Computed values

reaction of adsorbed Hf(NH3)Br3 to give adsorbed Hf(HBr)(NH2)Br2 on a slab of HfN(100) terminated by Hf/N | rev-vdW-DF2 (remark: this method puts whole depositions too far uphill; a structure isn't fully relaxed; a bond is so stretched that an adsorbate may be little more than its pieces) | reaction energy for separately adsorbed reactants and products: 1.13 eV
TiSi2 (space group Fddd), randomly placed W atoms on Ti sites, 11.9 per 100 lattice sites, or 36% of the Ti sites, atoms at rest, averaged over directions | r²SCAN + Kubo-Greenwood on PBEsol geometries | electrical resistivity in the T → 0 limit: 85.2 uOhm cm | concentration-normalised residual resistivity of the defects: 7.2 μΩ cm per % of sites
a shorted capacitor of wurtzite Al0.67Sc0.33N (0001) between Mo(110) electrodes, 8 cation planes thick, ordered alloy with zigzag chains of the rarer cation, bcc Mo strained to fit the film, single domain, with Y in place of all the outermost cations at its top interface, polarized away from the top interface | r²SCAN+rVV10 (remark: not checked against measurements; carriers spilled into the film in r2SCAN+rVV10, so barriers and fields reflect a pinned band edge, not the interface) | out-of-plane internal field E_int in the film (positive if parallel to the polarization): 11.4 MV/cm
4H-SiC, C-on-Si antisite adjacent to substitutional B on the Si site (C_Si–B_Si), 4H polytype, charge 0, spin 1/2, on the quasi-cubic site of Si and the quasi-cubic site of Si, about C1 symmetry, nucleus: Si with 4 C at 1.86 to 1.92 Å, 1.92 Å from the atom with the most spin | DD-PBE0 on HSE06 geometries | site spin magnetisation (Voronoi-cell integration): 0.013 electrons
gas-phase dipolar dissociation e⁻ + TiCl4(OH2) → TiCl4⁻ + H2O⁺ + e⁻ | CCSD(T)//ωB97X-D3(BJ) (remark: not checked against measurements; some of this molecule's thresholds have a large triples correction) | 0 K thermochemical threshold energy: 10.12 eV
NO adsorbed on Mo(110) precovered with 1.7 PhEt per nm², 1.75 nm² cell, PhEt: ethylbenzene | r²SCAN+rVV10//rev-vdW-DF2 (remark: the same calculation in rev-vdW-DF2 missed its lab check on clean surfaces; the search may have missed a lower arrangement of the layer) | E_ads (negative if bound): -4.09 eV
amorphous In-Ga oxide (In:Ga = 1:2), O atom (bonded to 3 Ga; 3.17 Å from the defect) at an O vacancy (charge 0; the missing O was bonded to 3 Ga; nearest metals Ga at 1.5 Å, Ga at 1.6 Å, Ga at 2.6 Å, In at 3.1 Å and Ga at 3.4 Å) | HSE06 on r²SCAN geometries (remark: such values missed their lab check; a learned potential made the glass) | NQCC C_Q for ¹⁷O: 3.87 MHz
amorphous Ga-Zn-O with Ga:Zn = 1:5, Zn atom (neighbours O at 1.87, 1.94 and 1.95 Å; nearest metal Zn at 2.79 Å; 2.41 Å from the defect) at an O vacancy (charge +2; the missing O was bonded to 4 Zn; nearest metals Zn at 2.1 Å, Zn at 2.4 Å, Zn at 2.5 Å, Zn at 2.5 Å and Zn at 3.0 Å) | HSE06 ΔSCF on r²SCAN geometries (remark: not checked against measurements; a learned potential made the glass; without the cell's charged background, about 0.2 eV higher per unit of positive charge) | Zn 2p chemical shift in binding energy, referenced to the average of all Zn sites in the defect-free film: 1.15 eV
calcium fluoride CaF2 (space group Fm-3m), substitutional Na on the Ca site (Na_Ca), spin state with total moment 1 μB for defect charge 0 and 0 μB for defect charge -1 | HISS (remark: such values missed their lab check) | effective phonon energy at charge 0, 0/-1 configuration coordinate: 46 meV | reorganization energy in charge state -1, from the optimized geometry of charge state 0: 3.67 eV | Huang–Rhys factor S for relaxation in charge state -1 from the geometry of charge state 0: 99 | effective phonon energy at charge -1, 0/-1 configuration coordinate: 35 meV | PL band width W(0 K) for electron capture by the 0 state: 1.02 eV
amorphous In-Zn oxide (In:Zn = 5:1), In atom (bonded to 6 O; 2.70 Å from the defect) at an O vacancy (charge +2; the missing O was bonded to 3 In; nearest metals In at 2.2 Å, In at 2.4 Å, In at 2.7 Å, Zn at 2.9 Å and In at 3.4 Å) | LAK on r²SCAN geometries (remark: such values missed their lab check, which had only other elements; a learned potential made the glass) | ¹¹⁵In quadrupolar coupling constant C_Q: -248 MHz
amorphous phase of In-Ga-Zn-O with 1:3:6 cation stoichiometry, Ga atom (with a share of the trapped electrons; neighbours O at 1.87, 1.99, 2.00 and 2.07 Å; nearest metal Ga at 2.47 Å; 2.6 Å from the defect) at interstitial H (charge -1; as a hydroxyl; nearest metals Zn at 2.4 Å, In at 2.6 Å, Ga at 2.6 Å, Ga at 2.6 Å and Zn at 2.7 Å) | HSE06 ΔSCF on r²SCAN geometries (remark: not checked against measurements; a learned potential made the glass; metals trap two of the electrons, and in HSE06 such forms are almost never as stable as charge +1; without the cell's charged background, about 0.2 eV higher per unit of positive charge) | Ga 2p chemical shift in binding energy, referenced to the average of all Ga sites in the defect-free film: -0.41 eV
otherwise H-covered Al0.5Ga0.5N(0001), reaction NH3(g) + CH3* → NH2* + CH4(g) (exchange with a surface group; the molecule's H atom bonds to the surface group's C atom, and the rest of the molecule stays on the surface) at a surface Ga atom, H on three top atoms in four, a neighbouring Ga bears H, 1.02 nm² cell | r²SCAN+rVV10 (remark: not checked against measurements; one random arrangement of the alloy) | E_act (adsorbed reactants → TS): 1.52 eV | barrier height measured from the separated reactants: -0.92 eV | reverse activation energy relative to the adsorbed products: 0.58 eV